DFT results

Al2Y (Fd-3m, cubic), yttrium vacancy (V_Y)
functional: RPBE + dilute-defect thermodynamics
remark: the same calculation in r2SCAN missed its lab check on diffusion in compounds
effective defect formation energy E_f,eff from the local Arrhenius slope of concentration at 300 °C, stoichiometric compound: 1.59 eV
Arrhenius formation energy at 300 °C in Al-rich material (0.2 at.% excess Al): 0.52 eV
Arrhenius formation energy at 300 °C in Y-rich material (0.2 at.% excess Y): 2.75 eV

second intermediate in the aqueous cleavage of the Si-H bond of SiH(SiH3)2-H (a cluster model of silicon) by OH⁻, 4 further explicit waters, etchant at 1 mol/L, associative path; at this point: with the bond broken and a new group on the center
functional: B3LYP-D4/C-PCM
distance between the central Si and the leaving H: 3.323 angstrom
new Si–O bond length: 1.659 angstrom
angle between the newly formed bond and the leaving-group bond: 40 °

antipolar Pbca phase of Hf0.5Zr0.5O2 with 18.8% Sn substitution on the cation sublattice, zero pressure, one Hf13Zr13Sn6O64 SQS
functional: r2SCAN+rVV10
Bader charge of Sn (average): 2.60 e
Bader charge of Hf (average): 2.73 e
Bader charge of Zr (average): 2.69 e
Bader charge of O (average): -1.35 e

beta-silicon nitride (P6_3/m, hexagonal), zinc dopant on a silicon site (Zn_Si), charge -1, spin 1/2, about Cs symmetry, nucleus: N with 3 Si at 1.73 to 1.77 Å, 2.85 Å from the atom with the most spin, mean of 2 alike
functional: r2SCAN on HSE06 geometries
remark: in a test radical the isotropic part was over 25% off the all-electron value
isotropic part of the nitrogen-14 hyperfine tensor: 6.43 MHz
¹⁴N anisotropic hyperfine constant b (A∥ = a + 2b): 4.54 MHz

OH/H-terminated Ge(100)-(2×1) (one of each per dimer, all OH on the same side of the dimer row), band of the C-H stretch of CH2 bonded to C and N (the higher in wavenumber of 2 such; one mode per cell) at the reacting site after the step O-H* + Hf(NEtMe)4 → O-Hf(NEtMe)3* + HNEtMe, cell area 1.3 nm²
functional: r2SCAN+rVV10
remark: not checked against measurements; this method's intensities are noisy on Si and Ge, and weak ones by twofold or more; the product may have lower forms
I_IR per cell (E ⊥ surface): 2.7 km/mol

surface reaction CCHCHC(O)CHC_ads → CHCHC_ads + CCHCO_ads over Ru(10-15)
functional: harmonic transition-state theory on r2SCAN+rVV10//rev-vdW-DF2
remark: the same calculation in rev-vdW-DF2 missed its lab check on barriers
log10 k_f(200 °C) in s⁻¹: 8.3
log10 k_f(300 °C) in s⁻¹: 9.2
log10 k_f(400 °C) in s⁻¹: 9.9
base-10 logarithm of the per-site reverse rate constant in s⁻¹ at 300 °C and unit coverages: 3.9

Al3Sc (Pm-3m), Sc vacancy
functional: r2SCAN + dilute-defect thermodynamics
remark: this method missed its lab check on diffusion in compounds
effective defect formation energy E_f,eff from the local Arrhenius slope of concentration at 300 °C, stoichiometric compound: 1.27 eV
Arrhenius formation energy at 300 °C in Al-rich material (0.2 at.% excess Al): -0.01 eV
Arrhenius formation energy at 300 °C in Sc-rich material (0.2 at.% excess Sc): 2.59 eV

gas-phase dissociative electron attachment e⁻ + BH2(NHtBu) → BH(NHtBu) + H⁻
functional: r2SCAN-D4//ωB97X-D3(BJ)
remark: not checked against measurements
0 K thermochemical threshold energy: 3.57 eV

SiMe4 adsorbed on α-quartz SiO2(0001) with 9.7 geminal silanols per nm², 0.70 intact molecules per nm²
functional: rev-vdW-DF2//r2SCAN+rVV10
remark: the same calculation in r2SCAN+rVV10 missed its lab check
ΔE_ads (negative means binding): -0.28 eV

gaseous MePO3H2⁺, doublet, cation of: methylphosphonic acid
functional: ωB97X-D3(BJ)
spin population on each OH group (Hirshfeld): 0.05
spin population (Hirshfeld) on the O atom with no O–H bond: 0.86

tetragonal BaTiO3 (P4mm), La on Ti's site, with the pure elements as reservoirs
functional: rev-vdW-DF2 with HSE06 band edges
remark: the perfect host is probably unstable at 0 K; not checked against measurements
E_form (E_F at midgap): 2.81 eV
defect charge state q (E_F at midgap): -1 e

aqueous conversion of [WO2F(OH)2(H2O)]⁻ (distorted octahedral, singlet) to [WO2F(OH)2]⁻ (square pyramidal, singlet), water in the balanced reaction taken as liquid
functional: r2SCAN-D4/SMD//B3LYP-D4 with no outer waters
remark: not checked against measurements
standard-state Gibbs free energy change (25 °C): -2.9 kJ/mol

formation of Ti(N(CH3)2)F3 and SiH3F from TiF4 and SiH3N(CH3)2 by gas-phase ligand exchange
functional: ωB97X-D3(BJ)
activation entropy at 298 K and 1 bar relative to the separated reactants on the singlet surface: -182.3 J/(mol K)
ZPE(TS) − ΣZPE(isolated reactants) for the singlet path: 7.4 kJ/mol

zinc-blende gallium arsenide (F-43m, cubic), silicon in an interstitial position (Si_i), defect charge of +2
functional: HSE06 (partly with r2SCAN force constants) + T-matrix
remark: not checked against measurements; the defect's scattering is probably a little low; a weak resonance can come from the cell's size; from a small supercell, whose images affect the defect strongly
resonance frequency for phonon scattering: 3.8 THz

pristine Cu(100), ordered monolayer of the phosphonic acid C10H6F17O3P (R-PO(OH)2 → RPO3H* + ½ H2, R = 1H,1H,2H,2H-perfluorodecyl)
functional: BEEF-vdW on rev-vdW-DF2 geometries
remark: not checked against measurements; a small difference, which magnifies errors
ΔE_rxn per additional molecule for a coverage change from 2.25 to 2.63 nm⁻² (exothermic if negative): -3.7 eV
ΔE_rxn per additional molecule for a coverage change from 2.63 to 3.16 nm⁻² (exothermic if negative): -1.3 eV

gas-phase ion-pair dissociation e⁻ + SbCl2I → SbCl2⁺ + I⁻ + e⁻
functional: PBE0-D3(BJ)//ωB97X-D3(BJ)
remark: not checked against measurements
0 K thermochemical threshold energy: 7.56 eV

freestanding monolayer h-BN with Al substituted at the B site
functional: r2SCAN+rVV10
remark: the conduction band edge is a weakly bound state; such values missed their lab check
(0/−) CTL below the CBM: 1.15 eV

the gas-phase reaction Al(CH3)3 → Al(CH3)2 + CH3
functional: r2SCAN-D4//PBE0-D3(BJ)
remark: not checked against measurements
enthalpy of reaction at 298 K: 319.9 kJ/mol

zinc-blende GeSi (F-43m), In on Ge's site
functional: hybrid DFT (HSE06)
remark: a further charge may be stable; not checked against measurements
maximum stable charge state, q_max: 0.00 e
minimum stable charge state: -1 e

the reaction CH3CH(CH3)NCHCNC(CH2)CH2* → CH3CH(CH2)NCHCNC(CH2)CH2* + H* on Ni(111)
functional: rev-vdW-DF2
remark: not checked against measurements
ΔE of reaction with adsorbates at infinite separation: 0.15 eV

clean TiN(100), reaction MoO2Cl2 → MoO2Cl2* (between the inhibitors) at a full inhibitor layer of aniline (bound by aniline → C6H6N* + ½ H2; 4.5 per nm²), 1.78 nm² supercell
functional: r2SCAN+rVV10
remark: not checked against measurements; its electronic state is in doubt; the top may be a constrained point on the way into the layer
ΔE‡ (from the adsorbed state): 1.10 eV

gaseous CaH2, name: calcium dihydride
functional: ωB97M-V//ωB97X-D3(BJ)
H 1s contribution to the hole orbital after ionisation without geometry relaxation: 93 %
fraction of the vertically ionized orbital outside the occupied free-atom shells: 6 %
root-mean-square (RMS) radius of the orbital from which the electron is removed in vertical ionization: 2.3 angstrom

gas-phase dissociation Zr(vinyl)4⁺ (rearranged) → Zr(vinyl)3⁺ (rearranged) + C2H3
functional: ωB97M-V//ωB97X-D3(BJ)
remark: not checked against measurements
reaction energy for dissociation at 0 K: 3.70 eV

isolated neutral Na–Cs diatomic system, vs. E_cm, classical scattering on the repulsive part of V(r), lowest state found
functional: scalar-relativistic r2SCAN
remark: not checked against measurements
transport cross section at 100 eV: 3.97 Å²
transport cross section at 300 eV: 2.27 Å²
transport cross section at 1000 eV: 1.13 Å²

the reaction SiH3Cl* → SiH2Cl* + H* on Co/Si-terminated CoSi(100)
functional: rev-vdW-DF2
remark: this method missed its lab check; it probably has a faster way to split
reaction barrier measured from the adsorbed reactant: 0.35 eV
transition-state energy relative to the gas-phase reactant: -1.22 eV

W/1T-PtSe2 monolayer with one upper-face Se monovacancy (one W atom, no substrate), in its most strongly bound position
functional: r2SCAN+rVV10
remark: a lower state that displaces an atom of the sheet isn't counted
height above the mid-plane of the sheet: 0.08 angstrom
Bader partial charge of tungsten: 1.43 e
local magnetic moment on the W atom from Hirshfeld partitioning: 0.00 Bohr magnetons
spin moment of the whole cell (N↑ − N↓): 0 Bohr magnetons
minimum W–Pt separation: 2.34 angstrom
minimum W–Se separation: 2.52 angstrom

bare RuAl(110), surface Ru atom (bonded to 6 Al and 4 Ru, and to F of the adsorbate; level with the adsorbate-free surface's top heavy atom) beside intact adsorbed TiF4, coverage 1.00 per nm²
functional: RPBE ΔSCF on r2SCAN+rVV10 geometries
remark: its lab check passed, but had no case like this; its calibration, in a metal, may not carry over
Ru 3d5/2 core-level binding energy relative to E_F (calibrated against one experimental peak): 278.73 eV

gas-phase reaction [Ge(OH)2]2 → 2 Ge(OH)2
functional: a collision-limit estimate on ωB97M(2)//PBE0-D3(BJ)
remark: not checked against measurements
upper-bound log10 k(p→∞) at 200 °C, with k in s⁻¹: 8.8
upper-bound log10 k(p→∞) at 300 °C, with k in s⁻¹: 10.4
upper-bound log10 k(p→∞) at 400 °C, with k in s⁻¹: 11.6

the gas-phase reaction GaEt3(PH3) → GaEt3 + PH3
functional: CCSD(T)//PBE0-D3(BJ)
bond dissociation enthalpy at 298 K: 33.9 kJ/mol

bare Ir(111) surface, reaction NMe2* → MeN=CH2* + H* (ligand's decomposition on a metal; following HNMe2 → NMe2* + H), 1.02 nm² surface cell
functional: r2SCAN+rVV10
remark: not checked against measurements
reaction energy (negative = exothermic): -0.36 eV
energy of reaction to the product, lowest-energy site found: -0.47 eV

tetragonal (P42/nmc) HfO2 with Lu on 12.5% of the cation sites and compensating vacancies on 3.12% of the O sites, stress-free, one quasi-random Hf28Lu4O62 cell
functional: HSE06 on r2SCAN+rVV10 geometries
remark: not checked against measurements
highest occupied level relative to that of the polar Pca2_1 phase, aligned at the anions: -0.02 eV
anion-aligned conduction band edge, with the polar Pca21 phase's conduction band edge as zero: 0.58 eV

HCl-induced splitting of the Si–N bond in a water-solvated silicon nitride cluster (Si(OH)3-NH2), 3 extra explicit H2O, [preassociated etchant] = 1 M, associative mechanism
functional: ωB97M-V/C-PCM//B3LYP-D4
remark: this method missed its lab check
ΔG of the reactant complex vs. separated reactants (25 °C): -33.2 kJ/mol
ΔG‡(TS1) vs. separated reactants (Si–Cl formation, 25 °C): -10.5 kJ/mol
relative Gibbs energy of the intermediate adduct (25 °C, separated reactants taken as zero): -16.8 kJ/mol
ΔG of TS2 vs. separated reactants (Si–N cleavage, 25 °C): 15.6 kJ/mol
Gibbs free energy of the product complex relative to the separated reactants at 25 °C: -9.0 kJ/mol